Calculated properties

crystal; space group; method; result
vuagnatite (CaAlSiO4(OH)); -; DFT-r2SCAN; "Ca RMS displacement per axis at 298 K 0.071 angstrom; Al RMS displacement per axis at 298 K 0.062 angstrom; H RMS displacement per axis at 298 K 0.122 angstrom; Si RMS displacement per axis at 298 K 0.056 angstrom; O RMS displacement per axis at 298 K 0.069 angstrom"
monoclinic LaAgMgTe3; P21/m; r2SCAN+rVV10; "Ag RMS displacement per axis at 298 K 0.137 angstrom; La RMS displacement per axis at 298 K 0.102 angstrom; Mg RMS displacement per axis at 298 K 0.129 angstrom; Te RMS displacement per axis at 298 K 0.107 angstrom"
BaAgBiS3; P21/m; r2SCAN+rVV10; "Ag RMS displacement per axis at 298 K 0.146 angstrom; Ba RMS displacement per axis at 298 K 0.111 angstrom; Bi RMS displacement per axis at 298 K 0.114 angstrom; S RMS displacement per axis at 298 K 0.109 angstrom"
hexagonal Na3Ca3GaP4; P63mc; DFT-r2SCAN; "Na RMS displacement per axis at 298 K 0.148 angstrom; Ca RMS displacement per axis at 298 K 0.108 angstrom; Ga RMS displacement per axis at 298 K 0.091 angstrom; P RMS displacement per axis at 298 K 0.099 angstrom"
tetragonal AgGaO2; I-42d; DFT-r2SCAN; "Ag RMS displacement per axis at 298 K 0.165 angstrom; Ga RMS displacement per axis at 298 K 0.099 angstrom; O RMS displacement per axis at 298 K 0.117 angstrom"
rhombohedral Rb2Zr(IO3)6; R-3; DFT-r2SCAN; "Rb RMS displacement per axis at 298 K 0.138 angstrom; Zr RMS displacement per axis at 298 K 0.096 angstrom; I RMS displacement per axis at 298 K 0.102 angstrom; O RMS displacement per axis at 298 K 0.136 angstrom"
cubic LaIn3; Pm-3m; DFT-r2SCAN; "La RMS displacement per axis at 298 K 0.085 angstrom; In RMS displacement per axis at 298 K 0.118 angstrom"
Cs2(N3)Br; P4/mbm; r2SCAN+rVV10; "Cs RMS displacement per axis at 298 K 0.156 angstrom; N RMS displacement per axis at 298 K 0.164 angstrom; Br RMS displacement per axis at 298 K 0.160 angstrom"
Ba3ScIrO6; R-3c; DFT-r2SCAN; "Ba RMS displacement per axis at 298 K 0.078 angstrom; Sc RMS displacement per axis at 298 K 0.066 angstrom; Ir RMS displacement per axis at 298 K 0.058 angstrom; O RMS displacement per axis at 298 K 0.083 angstrom"
monoclinic LaP5O14; P21/c; DFT-r2SCAN; "La RMS displacement per axis at 298 K 0.076 angstrom; P RMS displacement per axis at 298 K 0.083 angstrom; O RMS displacement per axis at 298 K 0.120 angstrom"
rhombohedral RbAsF6; R-3; DFT-r2SCAN; "Rb RMS displacement per axis at 298 K 0.160 angstrom; As RMS displacement per axis at 298 K 0.135 angstrom; F RMS displacement per axis at 298 K 0.180 angstrom"
monoclinic LiSrBO3; P21/c; DFT-r2SCAN; "Li RMS displacement per axis at 298 K 0.110 angstrom; Sr RMS displacement per axis at 298 K 0.084 angstrom; B RMS displacement per axis at 298 K 0.081 angstrom; O RMS displacement per axis at 298 K 0.097 angstrom"
tetragonal Cu2HgSnTe4; I-42m; r2SCAN+rVV10; "Cu RMS displacement per axis at 298 K 0.140 angstrom; Hg RMS displacement per axis at 298 K 0.155 angstrom; Sn RMS displacement per axis at 298 K 0.113 angstrom; Te RMS displacement per axis at 298 K 0.116 angstrom"
Mg6Ni16As7; Fm-3m; DFT-r2SCAN; "Mg RMS displacement per axis at 298 K 0.093 angstrom; Ni RMS displacement per axis at 298 K 0.085 angstrom; As RMS displacement per axis at 298 K 0.074 angstrom"
V3Co; Pm-3n; DFT-r2SCAN; "V RMS displacement per axis at 298 K 0.060 angstrom; Co RMS displacement per axis at 298 K 0.061 angstrom"
trigonal AgCoInF6; P-31c; r2SCAN+U; "Ag RMS displacement per axis at 298 K 0.130 angstrom; Co RMS displacement per axis at 298 K 0.122 angstrom; In RMS displacement per axis at 298 K 0.118 angstrom; F RMS displacement per axis at 298 K 0.149 angstrom"
Zr2S; Pnnm; DFT-r2SCAN; "Zr RMS displacement per axis at 298 K 0.065 angstrom; S RMS displacement per axis at 298 K 0.071 angstrom"
orthorhombic LiO2; -; DFT-r2SCAN; "Li RMS displacement per axis at 298 K 0.120 angstrom; O RMS displacement per axis at 298 K 0.104 angstrom"
monoclinic CaSnS2; P21/m; r2SCAN+rVV10; "Ca RMS displacement per axis at 298 K 0.098 angstrom; Sn RMS displacement per axis at 298 K 0.127 angstrom; S RMS displacement per axis at 298 K 0.098 angstrom"
ScCrV2O6; P1; r2SCAN+U; "Sc RMS displacement per axis at 298 K 0.064 angstrom; Cr RMS displacement per axis at 298 K 0.057 angstrom; V RMS displacement per axis at 298 K 0.059 angstrom; O RMS displacement per axis at 298 K 0.069 angstrom"
Ba3Ca2Si2N6; C2/c; DFT-r2SCAN; "Ba RMS displacement per axis at 298 K 0.092 angstrom; Ca RMS displacement per axis at 298 K 0.090 angstrom; Si RMS displacement per axis at 298 K 0.071 angstrom; N RMS displacement per axis at 298 K 0.092 angstrom"
tetragonal Y2Pd2In; P4/mbm; DFT-r2SCAN; "Y RMS displacement per axis at 298 K 0.094 angstrom; Pd RMS displacement per axis at 298 K 0.103 angstrom; In RMS displacement per axis at 298 K 0.109 angstrom"
BaSiS3; C2/c; r2SCAN+rVV10; "Ba RMS displacement per axis at 298 K 0.122 angstrom; Si RMS displacement per axis at 298 K 0.107 angstrom; S RMS displacement per axis at 298 K 0.128 angstrom"
GeVO4; Cmmm; r2SCAN+U; "Ge RMS displacement per axis at 298 K 0.053 angstrom; V RMS displacement per axis at 298 K 0.056 angstrom; O RMS displacement per axis at 298 K 0.064 angstrom"
orthorhombic Mg3FeSi2O8; Pmc21; r2SCAN+U; "Mg RMS displacement per axis at 298 K 0.074 angstrom; Fe RMS displacement per axis at 298 K 0.070 angstrom; Si RMS displacement per axis at 298 K 0.061 angstrom; O RMS displacement per axis at 298 K 0.073 angstrom"
monoclinic YMoN3; P21/m; DFT-r2SCAN; "Y RMS displacement per axis at 298 K 0.069 angstrom; Mo RMS displacement per axis at 298 K 0.061 angstrom; N RMS displacement per axis at 298 K 0.083 angstrom"
orthorhombic CaSn2Te3; Immm; r2SCAN+rVV10; "Ca RMS displacement per axis at 298 K 0.114 angstrom; Sn RMS displacement per axis at 298 K 0.137 angstrom; Te RMS displacement per axis at 298 K 0.107 angstrom"
orthorhombic MgSiP2; Pna21; DFT-r2SCAN; "Mg RMS displacement per axis at 298 K 0.107 angstrom; Si RMS displacement per axis at 298 K 0.082 angstrom; P RMS displacement per axis at 298 K 0.089 angstrom"
cubic Na3Li3Cr2F12; Ia-3d; r2SCAN+U; "Na RMS displacement per axis at 298 K 0.126 angstrom; Li RMS displacement per axis at 298 K 0.115 angstrom; Cr RMS displacement per axis at 298 K 0.085 angstrom; F RMS displacement per axis at 298 K 0.115 angstrom"
tetragonal ordered Ag2Te0.5S2.5; I4/m; DFT-r2SCAN; "Ag RMS displacement per axis at 298 K 0.121 angstrom; Te RMS displacement per axis at 298 K 0.097 angstrom; S RMS displacement per axis at 298 K 0.135 angstrom"
Cs2ZrCl6; Fm-3m; r2SCAN+rVV10; "Cs RMS displacement per axis at 298 K 0.162 angstrom; Zr RMS displacement per axis at 298 K 0.136 angstrom; Cl RMS displacement per axis at 298 K 0.163 angstrom"
Rb2Th2S5; Cmce; r2SCAN+rVV10; "Rb RMS displacement per axis at 298 K 0.132 angstrom; Th RMS displacement per axis at 298 K 0.088 angstrom; S RMS displacement per axis at 298 K 0.102 angstrom"